## rhombohedral Ir$_3$Ru$_3$V$_2$ in R-3m, rhombohedral
DFT-r2SCAN results
density of states within about 0.2 eV of the Fermi energy: 0.764 states/eV per atom

## tetragonal Al$_4$CoGe$_2$Sc$_2$ in I4/mmm, tetragonal
r2SCAN+SOC results
density of states within about 0.2 eV of the Fermi energy: 0.237 states/eV per atom

## rhombohedral CsH$_5$Na$_4$ in R-3m, rhombohedral
DFT-r2SCAN results
cell volume per atom: 17 A^3/atom

## rhombohedral CuNi$_2$Sn$_3$ in R-3c, rhombohedral, lattice fixed to that of Sn$_3$CuAg$_2$
PBEsol+DMFT results
highest long-lived on-site d-electron moment in the paramagnetic (PM) phase: 0.122 μB
max. instantaneous d moment: 1.003 μB
m*/m$_{band}$: 1.355